Calculated properties

H-covered Si(001)-2×1, reaction H* + H* → H2(g) (recombinative desorption) with one atom from each of two neighbouring top atoms that aren't dimerised (GeH-H and GeH-H), 2.36 nm² cell | transition-state theory on rev-vdW-DF2//r2SCAN+rVV10 (remark: r2SCAN+rVV10 missed its lab check on barriers; a lower path may exist) | lg(k/s⁻¹) at 400 °C: 0.8 | lg(k/s⁻¹) at 600 °C: 4.2 | lg(k/s⁻¹) at 800 °C: 6.4 | lg(k/s⁻¹) at 1000 °C: 7.9
α-quartz SiO2(0001) with 9.7 geminal silanols per nm², etch step (*O)SiCl3 + HCl(g) + H2O(g) → *OH + H2O(g) + SiCl4(g) (HCl breaking the last Si-O back bond, with H2O as the proton's relay; once the site has reacted with 1 HCl), 1.44 nm² cell | transition-state theory on rev-vdW-DF2//r2SCAN+rVV10 (remark: r2SCAN+rVV10 missed its lab check on barriers; a lower adsorbed state, with the proton already passed, may exist) | log base 10 of the per-second reaction rate constant of the adsorbed species at 25 °C: -6.2 | log base 10 of the per-second reaction rate constant of the adsorbed species at 250 °C: 1.8 | log base 10 of the per-second reaction rate constant of the adsorbed species at 600 °C: 6.1